Computed values

anatase polymorph of TiO$_{2}$ with 1 Gd and 1 Ta incorporated substitutionally at Ti sites for every 16 formula units, stress-free P1 cell, most stable atomic arrangement found, axes from the ideal anatase lattice (a ≤ b), evaluated for a single domain at 0 K with strain clamped
functional: DFT (PBEsol)
remark: the same calculation in r2SCAN+rVV10 missed its lab check; the cell is polar, so this may be a frozen ferroelectric's response
mean static permittivity: 49.5
static permittivity along a: 55.6
static permittivity along b: 60.6
static permittivity along c: 32.3

Pca2₁ HfO$_{2}$ with Sr on 3.12% and Nb on 6.25% of the cation sites, relaxed lattice parameters and positions (zero stress), one Hf$_{29}$Nb$_{2}$SrO$_{64}$ SQS, no configurational averaging
functional: DFT-LDA
mean static permittivity (at fixed strain): 22.3
static permittivity along the long axis a (at fixed strain): 20.1
static permittivity along b (at fixed strain): 25.0
static permittivity along the polar axis c (at fixed strain): 21.8

tetragonal P42/nmc HfO$_{2}$ with Y substituting 3.12% of the cation sites and H substituting 1.56% of the anion sites, relaxed lattice parameters and positions (zero stress), one Hf$_{31}$YO$_{63}$H SQS, no configurational averaging
functional: r2SCAN+rVV10
remark: this method missed its lab check; functionals disagree widely
mean static permittivity (at fixed strain): 89.8
lowest principal static permittivity (at fixed strain): 17.3
middle principal static permittivity (at fixed strain): 123.6
highest principal static permittivity (at fixed strain): 128.5

rock-salt MgO with 1 Li for Mg and 1 F for O in 16 formula units, lowest arrangement found, stress-free, space group I4mm, pseudocubic axes a ≤ b ≤ c, single domain at 0 K and fixed strain
functional: r2SCAN+rVV10 with PBEsol's Born charges and ε∞
remark: this method missed its lab check; r2SCAN+rVV10 misses the rise in permittivity seen in real (Be,Mg)O films
mean static permittivity: 9.56
static permittivity along a: 9.21
static permittivity along b: 9.74
static permittivity along c: 9.74

tetragonal P42/nmc phase of HfO$_{2}$ with Al (3.12% of cation sites) and Sc (3.12% of cation sites), charge-balanced by vacancies on 1.56% of the O sublattice, relaxed lattice parameters and positions (zero stress), one Hf$_{30}$AlScO$_{63}$ SQS, no configurational averaging
functional: hybrid DFT (HSE06)
remark: the same calculation in r2SCAN+rVV10 missed its lab check; the tetragonal cell is distorted, and is tetragonal only on average
mean static permittivity (at fixed strain): 27.5
lowest principal static permittivity (at fixed strain): 19.2
middle principal static permittivity (at fixed strain): 28.4
highest principal static permittivity (at fixed strain): 34.9

anatase polymorph of TiO$_{2}$ with 1 Dy and 1 Ta incorporated substitutionally at Ti sites for every 16 formula units, stress-free P1 cell, most stable atomic arrangement found, axes from the ideal anatase lattice (a ≤ b), evaluated for a single domain at 0 K with strain clamped
functional: DFT-LDA
remark: the same calculation in r2SCAN+rVV10 missed its lab check; a very soft mode makes the permittivity uncertain along one axis; the cell is polar, so this may be a frozen ferroelectric's response
mean static permittivity: 61.6
static permittivity along a: 110
static permittivity along b: 49.1
static permittivity along c: 25.4

tetragonal (P42/nmc) HfO2 with Tb on 6.25% of the cation sites and compensating vacancies on 1.56% of the O sites, stress-free, one quasi-random Hf30Tb2O63 cell
functional: DFT (PBEsol)
remark: the same calculation in r2SCAN+rVV10 missed its lab check; functionals disagree widely
mean static permittivity (at fixed strain): 60.8
lowest principal static permittivity (at fixed strain): 21.8
middle principal static permittivity (at fixed strain): 74.2
highest principal static permittivity (at fixed strain): 86.5

anatase polymorph of TiO$_{2}$ with 1 La and 1 Sb incorporated substitutionally at Ti sites for every 16 formula units, stress-free P1 cell, most stable atomic arrangement found, axes from the ideal anatase lattice (a ≤ b), evaluated for a single domain at 0 K with strain clamped
functional: DFT (PBEsol)
remark: the same calculation in r2SCAN+rVV10 missed its lab check; functionals give different space groups; the cell is polar, so this may be a frozen ferroelectric's response
mean static permittivity: 42.3
static permittivity along a: 41.1
static permittivity along b: 60.4
static permittivity along c: 25.4

monoclinic (P21/c) Hf0.75Zr0.25O2 with Gd on 6.25% of the cation sites and compensating vacancies on 1.56% of the O sites, stress-free, one quasi-random Hf23Zr7Gd2O63 cell
functional: DFT-LDA
mean static permittivity (at fixed strain): 17.7
lowest principal static permittivity (at fixed strain): 14.8
middle principal static permittivity (at fixed strain): 18.2
highest principal static permittivity (at fixed strain): 19.9

tetragonal (P42/nmc) HfO2 with Tb on 18.8% of the cation sites and compensating vacancies on 4.69% of the O sites, stress-free, one quasi-random Hf26Tb6O61 cell
functional: r2SCAN+rVV10
remark: this method missed its lab check; the tetragonal cell is distorted, and is tetragonal only on average; linear only in small fields; functionals disagree widely; nearer to cubic than to tetragonal
mean static permittivity (at fixed strain): 30.4
lowest principal static permittivity (at fixed strain): 25.3
middle principal static permittivity (at fixed strain): 27.8
highest principal static permittivity (at fixed strain): 38.1

HfO$_{2}$ in the tetragonal P42/nmc phase with 3.12% lanthanum and 3.12% phosphorus substitution on the cation sublattice, relaxed lattice parameters and positions (zero stress), one Hf$_{30}$LaPO$_{64}$ SQS, no configurational averaging
functional: DFT (r2SCAN)
remark: the same calculation in r2SCAN+rVV10 missed its lab check; the tetragonal cell is distorted, and is tetragonal only on average; linear only in small fields
mean static permittivity (at fixed strain): 43.9
lowest principal static permittivity (at fixed strain): 21.3
middle principal static permittivity (at fixed strain): 52.5
highest principal static permittivity (at fixed strain): 58.0

Pca2₁ Hf$_{0.5}$Zr$_{0.5}$O$_{2}$ with Al on 6.25% and P on 6.25% of the cation sites, relaxed lattice parameters and positions (zero stress), one Hf$_{14}$Zr$_{14}$Al$_{2}$P$_{2}$O$_{64}$ SQS, no configurational averaging
functional: DFT (PBEsol)
mean static permittivity (at fixed strain): 25.1
static permittivity along the long axis a (at fixed strain): 20.8
static permittivity along b (at fixed strain): 25.6
static permittivity along the polar axis c (at fixed strain): 28.8